Computed values

Formula	Symmetry	System	measured	Theory	Remark	Result
Mg2ZrO4	C2/m	-	-	TASK	-	calculated maximum gap around the Fermi energy 5.535 eV; calculated ε(lowest unoccupied) − ε(highest occupied) 5.535 eV
GeS2	I-42d	Au substituting for Ge, 1 in 10	undoped GeS2 (phase not stated): band gap 3.4 eV	DSH	doubtful: the run may have ended in a false, metastable or unconverged electronic or spin state	calculated maximum gap around the Fermi energy 1.465 eV; calculated ε(lowest unoccupied) − ε(highest occupied) 0.000 eV; largest local spin magnetic moment μ_spin 0.133 μ_B
manganese titanium fluoride (MnTiF6)	Fm-3m	Cl_F, 1 out of 24	-	DFT (LDA)	-	calculated maximum gap around the Fermi energy 1.088 eV; calculated ε(lowest unoccupied) − ε(highest occupied) 1.088 eV
Al4P3As	P3m1	Si_As, 1 out of 4	-	DFT-HSE06	doubtful	calculated maximum gap around the Fermi energy 1.676 eV; net μ_spin per cell 0.000 μ_B; largest local spin magnetic moment μ_spin 0.000 μ_B
CdCN2	R-3m	Al_Cd, 1 out of 8	-	DFT (LDA)	-	calculated maximum gap around the Fermi energy 1.639 eV; calculated ε(lowest unoccupied) − ε(highest occupied) 0.000 eV
Cd3SeTe2	Cm	Va_Cd^0 (site 4 of 6), 36-site supercell	-	DFT-HSE06	doubtful: the run may have ended in a false, metastable or unconverged electronic or spin state	calculated maximum gap around the Fermi energy 1.394 eV; calculated ε(lowest unoccupied) − ε(highest occupied) 0.000 eV
gallium oxide (Ga2O3)	P63/mmc	In_Ga (6-fold site), 1 out of 16	undoped Ga2O3 (C2/m): band gap 4.9 eV (bulk)	DFT (LDA)	-	calculated maximum gap around the Fermi energy 1.983 eV; calculated ε(lowest unoccupied) − ε(highest occupied) 1.983 eV
LiBaBO3	P21/c	Ge substituting for B, 1 in 8	-	B3LYP	doubtful: the cell isn't fully relaxed	calculated maximum gap around the Fermi energy 2.463 eV; calculated ε(lowest unoccupied) − ε(highest occupied) 2.319 eV; net μ_spin per cell 1 μ_B; largest local spin magnetic moment μ_spin 0.130 μ_B
KIBr6	P-1	Va_Br^0 (next to 1 I), 24-site supercell	-	DFT (LDA)	doubtful	calculated maximum gap around the Fermi energy 0.890 eV
In3AlO6	R-3	-	-	optB88-vdW	-	calculated maximum gap around the Fermi energy 1.733 eV; calculated ε(lowest unoccupied) − ε(highest occupied) 1.733 eV
In7GaP4As4	Pmm2	Se_As (next to 4 In), 1 out of 8	-	mBEEF	-	calculated maximum gap around the Fermi energy 0.528 eV; calculated ε(lowest unoccupied) − ε(highest occupied) 0.000 eV
barium bismuth oxide (BaBiO3)	R3	Ge_Bi (site 2 of 2), 1 out of 8	-	DD-r2SCANH	doubtful	calculated maximum gap around the Fermi energy 1.857 eV